r2SCAN+rVV10 predicts that TiSrBaS4 (No. 11) has a VB1–VB2 splitting of 0.06 eV.

r²SCAN gives BaSbF5 (Pbcm) a VB1–VB2 splitting of 0.05 eV.